Computed values

Ge(111), with one H on each top Ge atom, etch step (*Ge)SiI3 + I(g) → *Ge• + SiI4(g) (I• breaking the last Si-Ge back bond, from the Si side), 1.25 nm² cell by HSE06-D3(BJ)//r2SCAN+rVV10 (remark: not checked against measurements; without the halogen atom's spin-orbit coupling) -> E$_{ads}$ of the reactant prior to reaction (more negative = stronger binding) -0.43 eV, energy of the separated products relative to the separated reactants, at the most favourable site found 0.08 eV
single-silanol-terminated (101) surface of α-cristobalite SiO$_2$ with a hydroxyl density of 4.9 nm⁻², etch step (*O)ZrF3 + H2O(g) → *OH + ZrF3(OH)(g) (H2O breaking the last Zr-O back bond; once the site has reacted with 2 HF; Zr in place of the reacting Si atom; the site also has a dative bond to *OH), simulation box with 1.63 nm² in-plane area by HSE06-D3(BJ)//r2SCAN+rVV10 with a ωB97M-V cluster correction (remark: not checked against measurements) -> E$_{ads}$ = E(surface + reactant) − E(surface) − E(reactant) -0.89 eV, ΔE$_{rxn}$ with reactants and products at infinite separation 1.56 eV, energy change on forming the adsorbed products from the separated reactants -0.24 eV, desorption energy of the gas-phase product 1.79 eV
Si(100)-(2×1), with one Cl on each dimer atom, etch step Cl2(g) → Cl (on a further Si) + Cl (on a further Si and its neighbour Si), with the surface's Si-Si parted (the first reaction of Cl2 near the C-Si dimer bond of (*Si)2(*SiCl)CCl; C in place of the reacting Si atom), 1.18 nm² cell by r2SCAN+rVV10 (remark: not checked against measurements) -> E$_{ads}$ = E(surface + reactant) − E(surface) − E(reactant) -0.19 eV, reaction energy from separated reactants to product -1.44 eV
(0001) face of beta-Si$_3$N$_4$ carrying 6.0 NH$_2$ and 6.0 NH groups per square nanometer, etch step (*N)2(*NH)Si(CF3) + H2O(g) → (*N)2(*NH)Si(OH) + CHF3(g) (H2O replacing CF3), simulation box with 1.50 nm² in-plane area by RPBE//r2SCAN+rVV10 (remark: not checked against measurements) -> E$_{ads}$ = E(surface + reactant) − E(surface) − E(reactant) -0.04 eV, ΔE$_{rxn}$ with reactants and products at infinite separation -1.67 eV
hydroxylated m-HfO$_2$(-111) with 2.3 terminal and 2.3 bridging OH groups per nm², reaction O-H* + SiMe3(NHSiMe3) → O-SiMe3* + SiMe3(NH2) (first ligand exchange), slab model with a 1.31 nm² lateral cell by RPBE//r2SCAN+rVV10 (remark: not checked against measurements; a more strongly bound state lies off this path) -> adsorption energy before reaction, E(adsorbed) − E(separated) 1.08 eV